Calculated properties

- β-Si3N4(0001) with 6.0 NH2/nm² and 6.0 NH/nm², then 5.3 HCl/nm² added, one impact of a neutral 50 eV Ar atom, 0° incidence (along the normal), aimed 0.1 Å from the top Si atom, passing an H 4.1 Å above the top at 1.22 Å and another H 3.1 Å above the top at 0.33 Å, slab temperature 0 K: r²SCAN molecular dynamics (remark: not checked against measurements; a longer run might end differently; one trajectory, not a mean) relaxed depth of the Ar that stays (below the host's highest atom, negative above it) -5.6 Å, distance from the Ar that stays to the nearest H atom (after relaxing) 5.36 Å, number of the slab's bonds left broken (between the atoms that remain, after relaxing) 0.00, number of new bonds in the slab (between the atoms that remain, after relaxing) 1